crystal & space group & system & functional & remark & result & measured \\
\hline
NbMo & Cmmm, no. 65 & - & PET-OMat-S (machine-learned potential) & without LO-TO splitting & highest optical phonon frequency at Γ 233 cm^-1 & - \\
CaHfAl$_{5}$Sb$_{5}$ & Cm, no. 8 & (010)-plane biaxial strain: +0.5% & DFT-PBEsol & - & mean atomic volume 22.8 Å³/atom & - \\
ZrBr4 & P2/c & +1.5% biaxial strain in the (001) plane & r²SCAN+D3(BJ) & - & mean atomic volume 33.3 Å³/atom & - \\
nickel monosilicide & Pmmn, no. 59 & under uniaxial strain of +1.2% in the [010] direction & DFT-PBEsol & - & maximum first-shell Si–neighbour separation r$_{max}$ 2.371 Å; average strain perpendicular to the loading direction -0.556 % & - \\
AgNiSn2 & P-3m1 & - & DFT-PBEsol & doubtful: it includes the strain energy of another functional's geometry & formation energy from the elements -0.15 eV atom⁻¹ & - \\
BN & P-6m2 & started as P-6m2 & GFN1-xTB (tight binding) & - & bulk modulus B 125 GPa & BN (4-coordinate): bulk modulus 369 GPa \\
TaRu3 & Pm-3m & - & DFT-PBE & - & mean atomic volume 14.9 Å³/atom & - \\
Mn2FeTe3 & R-3c & - & DFT-PBEsol & - & unit cell dimension a 7.105 Å; c 15.63 Å; crystal density 7.999 g/cm^3; mean nearest-neighbour distance 2.631 Å; minimum first-shell distance around Te 2.680 Å; maximum first-shell Te–neighbour separation r$_{max}$ 2.739 Å & - \\
CaPbSn2O6 & P4/mmm & - & DFT-PBE & doubtful: it includes the strain energy of another functional's geometry & formation energy from the elements -1.58 eV atom⁻¹ & - \\
lutetium scandium oxide & P3m1, no. 156 & cell parameters taken from GdScO$_{3}$ & HSEsol & - & computed energy band gap 5.11 eV & - \\
CdZnS$_{2}$ & P3m1, no. 156 & - & DFT-PBE & - & crystal density 4.355 g/cm^3; mean nearest-neighbour distance 2.412 Å; unit cell dimension a 4.008 Å; c 6.630 Å; average Cd-site bond length (4 nearest neighbors) 2.531 Å & - \\
Sr2ZrHfO6 & Amm2 & - & MACE-MPA-0 (machine-learned potential) & - & mean atomic volume 14.6 Å³/atom & - \\
TiTa$_{2}$NbCo$_{8}$ & R3m, no. 160 & - & MACE-MPA-0 (machine-learned potential) & - & bulk modulus B 223 GPa & - \\
Fe$_{3}$CoPtNi & P3m1, no. 156 & (0001)-plane biaxial strain: -0.75% & DFT (LDA) & doubtful & net magnetization 1.45 μ_B/atom & - \\
Cs2Ba2Cl3Br3 & P-4m2 & - & DFT-PBE & - & mean atomic volume 46.8 Å³/atom & - \\
SbVSe$_{4}$ & P-6m2, no. 187 & - & rSCAN & - & N(E) within ~0.2 eV of E$_{F}$ 0.312 states/eV per atom; DOS spin polarization near E$_{F}$ 22.15 %; highest spin magnetic moment among all atomic sites 1.176 μ_B & - \\